Calculated properties

| formula | symmetry | case | method | remark | result | experiment |
|---|---|---|---|---|---|---|
| PtO | F$\bar{4}$3m | - | HSE06 | - | calculated band gap 0.00 eV | PtO (phase not stated): band gap = 1.3 eV (anodic passive film on the metal) |
| Al$_{3}$AgNiPtZr$_{3}$ | P$\bar{6}$ | - | PBEsol | - | volume 17.1 Å³/atom | - |
| SnCaSrO$_{4}$ | Cmcm | - | evGW0@PBEsol | - | calculated band gap 4.90 eV | - |
| 4H hexagonal Ag | - | -3% uniaxial strain along [0001] | r²SCAN | - | density of states within about 0.2 eV of the Fermi level 0.266 states/eV per atom; mean Fermi velocity 14.21 10⁵ m/s | - |
| USbSe | P4/nmm | - | rVV10 | - | calculated band gap 0.00 eV | - |
| CuAlSTe | I212121 | - | PBEsol | - | electron effective mass 0.18 m_e | - |
| CV$_{2}$ | P$\bar{3}$m1 | +2.4% uniaxial strain along [0001], other dimensions held | GFN1-xTB (tight binding) | - | energy relative to the unstrained cell 6.701 meV/atom; uniaxial stress, positive in tension 4.750 GPa | - |
| NbAlO$_{4}$ | P2$_{1}$2$_{1}$2 | +0.5% biaxial strain in the (100) plane | SevenNet-l3i5 (machine-learned potential) | - | energy relative to the unstrained cell 0.488 meV/atom; mean in-plane stress, positive in tension 1.485 GPa | - |
| AgY$_{5}$Se$_{8}$ | I$\bar{4}$ | - | HSE06 | - | onset of strong absorption (10 per μm) 2.981 eV; reflectance at 589 nm 26.73 %; refractive index at 589 nm 3.141; extinction coefficient at 589 nm 0.000; refractive index at 193 nm 1.954; extinction coefficient at 193 nm 2.000 | - |
| Ti2Ni4AlGa | P4/mmm | - | PBEsol | - | lowest optical phonon at the zone centre (negative if imaginary) 92.63 cm⁻¹ | - |
| NbPt2Se3Te3 | Cm | - | rev-vdW-DF2 | - | density of states within about 0.2 eV of the Fermi level 0.580 states/eV per atom | - |
| Au$_{2}$Zr | Cmmm | - | BEEF-vdW | - | volume 19.3 Å³/atom | - |
| Ti2Co3Zn | P-3m1 | - | r²SCAN | - | formation energy -0.30 eV/atom | - |
| CuPt-ordered In$_{2}$AsSb | - | - | HSE06 | doubtful: it includes the strain energy of another functional's geometry | formation energy -0.27 eV/atom | - |
| C18H10F3NO6S4 | P-1 | - | rVV10 | - | electron effective mass 7.11 m_e | - |
| Ni$_{2}$Te | P6$_{3}$/mmc | - | r²SCAN | - | calculated band gap 0.00 eV | - |
| B-type Sc$_{2}$O$_{3}$ | - | at 3 GPa | HSE12s | - | calculated smallest direct gap 5.997 eV | Sc2O3 (Ia-3) at ambient pressure: band gap = 6.0 eV (approximate) |
| Al$_{3}$SiCP$_{2}$N | P1 | - | HSE06 | - | calculated band gap 0.57 eV | - |
| C$_{2}$H$_{6}$Hg | P2$_{1}$/c | at 1 GPa | HSE06+D3 | - | lattice constant a 7.176 Å; lattice constant b 7.754 Å; lattice constant c 7.438 Å; density 4.186 g/cm³; mean distance to the nearest neighbour 1.202 Å; shortest distance from H to its first shell of neighbours 1.088 Å | - |
| InLuS$_{3}$ | Cmc2$_{1}$ | - | PET-OMAD-S+D3(BJ) (machine-learned potential) | - | volume 23.2 Å³/atom | - |
| Al$_{2}$CoFe | P4/mmm | - | PBEsol | - | formation energy -0.51 eV/atom | - |
| CF$_{4}$ phase II | - | at 4 GPa | r2SCAN+D3(BJ) | - | electron effective mass 0.65 m_e | - |
| Ta$_{2}$Se$_{5}$ | Cmmm | - | r²SCAN | - | calculated band gap 0.00 eV | - |
| Au2ZnSiSe4 | Pmn21 | -2% uniaxial strain along [001] | HSE06 | - | calculated smallest direct gap 1.844 eV | - |
| Ta$_{2}$ZrSi$_{2}$ | P4/mbm | - | PBEsol | - | volume 16.3 Å³/atom | - |
| C$_{4}$S$_{6}$ | P2$_{1}$/c | at 1.5 GPa | LDA | doubtful | hole mass (harmonic mean over directions) 1.575 m_e | - |
| Sc3CuO | Cmcm | -1% uniaxial strain along [100] | PET-OMat-S (machine-learned potential) | - | volume 16.2 Å³/atom | - |
| Ga$_{2}$BaO$_{4}$ | Pnma | - | PBEsol | - | hole mass (harmonic mean over directions) 1.044 m_e | - |
| Ti3Mo3C4 | P3m1 | - | PBEsol | - | density of states within about 0.2 eV of the Fermi level 0.731 states/eV per atom | - |
| ZnCd$_{5}$S$_{4}$Te$_{2}$ | P3m1 | - | PBEsol | - | lowest optical phonon at the zone centre (negative if imaginary) 20.53 cm⁻¹ | - |
| Rb$_{4}$K$_{8}$SbAsBi$_{2}$ | Imm2 | - | MACE-MPA-0 (machine-learned potential) | - | volume 46.0 Å³/atom | - |
| SnSe | - | two-dimensional (2D) nanosheet, +3% biaxial strain in its plane | PBEsol | - | electron affinity 3.66 eV | - |